HSE06 on r2SCAN geometries predicts that a Ga atom (bonded to 4 O; 3.55 Å from the defect) at an O vacancy holding two H (charge 0; as two H on metals; the missing O was bonded to 1 In and 2 Ga; nearest metals Ga at 2.0 Å, Ga at 2.0 Å, In at 2.4 Å, Zn at 2.9 Å and Zn at 3.0 Å) in amorphous InGaZnO4 (a-InGaZnO4) (remark: such values missed their lab check; a learned potential made the glass) has a ⁷¹Ga C_Q of -5.8 MHz.